Computed values

HSE06-D3(BJ)//r2SCAN+rVV10 gives the reaction YH* + F* + SiH4(g) → YH2* + SiH3F(g) at a top Y atom (originally bonded to 8 F) on YF3(010) surface (1.66 nm² cell) (remark: not checked against measurements) a reaction energy for uptake of the ligand of 1.07 eV.

transition-state theory on PBE0-D3(BJ) gives the gas-phase reaction TeH(NEtMe) → TeH(NHMe) + C2H4 (remark: not checked against measurements) a log10 k∞ (s⁻¹) at 200 °C of -14.6, a log10 k∞ (s⁻¹) at 300 °C of -9.7 and a log10 k∞ (s⁻¹) at 400 °C of -6.2.